α-cristobalite SiO₂(101) surface with 4.9 single silanol groups per nm², ordered monolayer of the silanetriol C11H24O3Si (O-H* + R-Si(OH)3 → O-Si(OH)2R* + H2O, R = undec-10-enyl)
functional: r2SCAN+rVV10 on rev-vdW-DF2 geometries
remark: not checked against measurements; the silanes aren't cross-linked; a small difference, which magnifies errors
incremental reaction energy per added molecule (2.45 → 4.90 nm⁻², negative if exothermic): -1.4 eV

surface reaction AlH(CH₃)₂I* → AlH(CH₃)₂* + I* on the Al-terminated γ-TiAl(110) surface
functional: harmonic transition-state theory on r2SCAN+rVV10//rev-vdW-DF2
remark: the same calculation in rev-vdW-DF2 missed its lab check on barriers; only an estimate, as no saddle converged; the slab's lower magnetic state isn't used
log10 of the reverse rate constant in s⁻¹ at 300 °C, per site at unit coverages: 9.5